DFT results

Crystal, Symmetry, System, Functional, Remark, Result
ZnP₂, "P6₃/mmc, hexagonal", -, optB88-vdW, doubtful, electronic density of states near the Fermi level (within about 0.2 eV) 0.373 states/eV per atom
NiCu2Sn4, C2/m, "+2% uniaxial strain along [001], other dimensions held", PBEsol, -, electronic density of states near the Fermi level (within about 0.2 eV) 0.372 states/eV per atom; strain energy 3.468 meV per atom; tension-positive uniaxial stress 2.768 GPa
Al₄Nb, "R3̄m, rhombohedral", -, AM05, -, electronic density of states near the Fermi level (within about 0.2 eV) 0.549 states/eV per atom
SnSTe, "R3̄m, rhombohedral", same cell size and shape as TiSTe, HSE06+D3(BJ), -, electronic density of states near the Fermi level (within about 0.2 eV) 0.347 states/eV per atom
PtTe, "R3̄m, rhombohedral", -1.6% biaxial strain parallel to (0001), HSE06+D3(BJ), -, electronic density of states near the Fermi level (within about 0.2 eV) 0.372 states/eV per atom; avg. Fermi velocity vF 10.14 10⁵ m/s; strain energy 5.631 meV per atom; half-trace of the in-plane stress tensor (compression negative) -2.641 GPa
VNiP₂, "P6₃/mmc, hexagonal", -, r2SCAN+rVV10, -, electronic density of states near the Fermi level (within about 0.2 eV) 0.483 states/eV per atom
Au₂YSi₂, "I4/mmm, tetragonal", -, HSE06, -, electronic density of states near the Fermi level (within about 0.2 eV) 0.194 states/eV per atom
ordered Zr₀.₅Ti₀.₅Te₂, "P2/m, monoclinic", "+2.4% equibiaxial strain in (100), other strain components zero", r2SCAN-L, -, electronic density of states near the Fermi level (within about 0.2 eV) 0.353 states/eV per atom
In₃Pd₂Ni, "P3̄m1, trigonal", -, HSE12s, -, electronic density of states near the Fermi level (within about 0.2 eV) 0.247 states/eV per atom; VRH shear modulus G 36.21 GPa; Young's modulus E in the Hill approximation 99.46 GPa; C11 193.1 GPa; C12 104.4 GPa; C13 91.11 GPa
TiP₄, "C2/m, monoclinic", same cell size and shape as VP₄, HSE06, -, electronic density of states near the Fermi level (within about 0.2 eV) 0.334 states/eV per atom
Pt₂TiSc, "P4/mmm, tetragonal", -, HSE06, -, electronic density of states near the Fermi level (within about 0.2 eV) 0.469 states/eV per atom; avg. Fermi velocity vF 5.784 10⁵ m/s
Sc2Hf2BiSb, I4mm, -, TM, -, electronic density of states near the Fermi level (within about 0.2 eV) 0.889 states/eV per atom
Ba₃GeN, "Pm3̄m, cubic", -, vdW-DF-cx, -, electronic density of states near the Fermi level (within about 0.2 eV) 1.384 states/eV per atom
BiInNa₂, "Cmcm, orthorhombic", -, HSE06, doubtful, electronic density of states near the Fermi level (within about 0.2 eV) 0.407 states/eV per atom
Sn₂Ni₃Ag₂, "R3̄m, rhombohedral", -, r²SCAN, -, electronic density of states near the Fermi level (within about 0.2 eV) 0.438 states/eV per atom
ordered HfSe₁.₅Te₀.₅, "P3m1, trigonal", -1.5% [11̄00] uniaxial strain, rVV10, -, electronic density of states near the Fermi level (within about 0.2 eV) 0.205 states/eV per atom; strain energy 1.773 meV per atom; tension-positive uniaxial stress -1.284 GPa